Simulation summary

| compound | symmetry | system | method | remark | result |
|---|---|---|---|---|---|
| tetragonal Fe<sub>3</sub>AlSi<sub>2</sub> | P4/mmm, no. 123 | - | DFT-r2SCAN | - | shear modulus 154 GPa; Young's modulus E 383 GPa |
| K24Ag7InF48 | P-1 | - | DFT-r2SCAN | the magnetic order is undecided | largest atomic magnetic moment 0.96 μB; μ_0M_s 0.05 T; energy gain of the FM state over the most stable alternative spin configuration -1 meV per magnetic atom |
| tetragonal Tl<sub>2</sub>CdSnTe<sub>4</sub> | I-42m, no. 121 | (110)-oriented surface, atoms: as cut | HSE06, as a correction to r2SCAN+rVV10 | - | IP (HSE06) 3.58 eV; electron affinity χ calculated with HSE06 3.14 eV |
| Sr<sub>2</sub>ZnGe<sub>2</sub>O<sub>7</sub> melilite | - | (110)-oriented surface | DFT-r2SCAN | - | E<sub>surf</sub> 1.09 J m-2 |